{"compound": "In₃GaP₃As", "space_group": "R3m, #160", "system": "under biaxial strain of +1% in the (0001) plane", "method": "GFN1-xTB (tight binding)", "volume [Å^3/atom]": 26}
{"compound": "Au₄In₇Bi", "space_group": "Amm2, #38", "system": "under biaxial strain of +0.8% in the (100) plane", "method": "PBE", "a [Å]": 4.712, "cell parameter along the b axis [Å]": 9.657, "c lattice constant [Å]": 13.52, "density [g/cm^3]": 9.717, "average nearest-neighbor distance [Å]": 2.889, "minimum distance from In to its nearest neighbors [Å]": 2.856}
{"compound": "Mo₂S₃Se", "system": "two-dimensional structure", "method": "HSE06", "remark": "doubtful", "ionization potential [eV]": 6.4}
{"compound": "HgCdSe₂", "space_group": "P3m1, #156", "method": "PBE", "volume [Å^3/atom]": 31}
{"compound": "Mn₂Co₄InAl", "space_group": "R3̄m, #166", "method": "MACE-MPA-0 (machine-learned potential)", "stiffness matrix element C44 [GPa]": 73.16}
{"compound": "Zr₂Se₃S", "space_group": "Cm, #8", "system": "under biaxial strain of +1% in the (100) plane", "method": "LDA", "volume [Å^3/atom]": 23}
{"compound": "SnSi₄C₅", "space_group": "R3m, #160", "system": "under biaxial strain of -1.2% in the (101̄0) plane", "method": "PET-OMAD-S (machine-learned potential)", "volume [Å^3/atom]": 11}
{"compound": "InScAl₂N₄", "space_group": "P3m1, #156", "system": "under biaxial strain of +2% in the (101̄0) plane, other dimensions fixed", "method": "PBE", "calculated Eg^dir [eV]": 1.410}
{"compound": "LuInSi2O7", "space_group": "C2", "method": "MACE-MPA-0 (machine-learned potential)", "minimum optical phonon frequency ω_min at the Γ point (imaginary modes negative) [cm⁻¹]": 99.04}
{"compound": "LiMn₂S₄", "space_group": "Fd3̄m, #227", "method": "PBE", "remark": "doubtful", "average DOS within approximately ±0.4 eV of the Fermi level [states/eV per atom]": 0.477, "DOS spin polarization near EF [%]": -74.57}
{"compound": "Al₃B₃N₅As", "space_group": "Cm, #8", "method": "PBE", "remark": "doubtful: it includes the strain energy of another functional's geometry", "ΔEf [eV per atom]": -0.6}
{"compound": "Pb₄Mg₄S₇Se", "space_group": "Cm, #8", "method": "PBEsol", "hole eff. mass (directional harmonic avg.) [mₑ]": 0.376}
{"compound": "NbMnN", "space_group": "I41md", "system": "+1% biaxial strain in the (001) plane", "method": "PBEsol", "a [Å]": 4.177, "c lattice constant [Å]": 7.860, "density [g/cm^3]": 7.838, "average nearest-neighbor distance [Å]": 1.996, "minimum distance from Nb to its nearest neighbors [Å]": 2.095, "first-shell Nb bond distance (max.) [Å]": 2.122}
{"compound": "SnPt₃S₂Se₆", "system": "two-dimensional structure, uniaxially strained by -1.6% along a shortest lattice vector", "method": "RPBE", "electron affinity (EA) [eV]": 4.3}
{"compound": "Rb3MnCu2F9", "space_group": "P4/mmm", "method": "PBE+U", "magnetization M [μB/atom]": 0.2}
{"compound": "In4AsP3", "space_group": "P1", "system": "Cm order with 42% unlike pairs", "method": "PBE", "a [Å]": 4.242, "cell parameter along the b axis [Å]": 7.350, "c lattice constant [Å]": 8.156, "density [g/cm^3]": 4.795, "average nearest-neighbor distance [Å]": 2.590}